Calculated properties

| compound | symmetry | functional | remark | result |
|---|---|---|---|---|
| Lu2Ni2Al | Immm | HSE06 | not checked against measurements | ballistic conductance per unit area across the (111) plane 0.585 ×10¹⁵ S/m²; orientation-averaged ballistic conductance per unit area 0.538 ×10¹⁵ S/m² |
| Lu2Au2In | P4/mbm | LAK | not checked against measurements; the lattice has imaginary phonons at 295 K in one or more functionals | ballistic conductance per unit area across the (001) plane 0.644 ×10¹⁵ S/m²; ballistic conductance per unit area across the (100) plane 0.301 ×10¹⁵ S/m²; ballistic conductance per unit area across the (110) plane 0.291 ×10¹⁵ S/m²; ballistic conductance per unit area across the (101) plane 0.616 ×10¹⁵ S/m²; ballistic conductance per unit area across the (111) plane 0.594 ×10¹⁵ S/m²; orientation-averaged ballistic conductance per unit area 0.462 ×10¹⁵ S/m² |
| α-molybdenum monoboride | - | r2SCAN | not checked against measurements | ballistic conductance per unit area across the (001) plane 0.586 ×10¹⁵ S/m²; ballistic conductance per unit area across the (100) plane 0.782 ×10¹⁵ S/m²; ballistic conductance per unit area across the (110) plane 0.762 ×10¹⁵ S/m²; ballistic conductance per unit area across the (101) plane 0.778 ×10¹⁵ S/m²; ballistic conductance per unit area across the (111) plane 0.760 ×10¹⁵ S/m²; orientation-averaged ballistic conductance per unit area 0.722 ×10¹⁵ S/m² |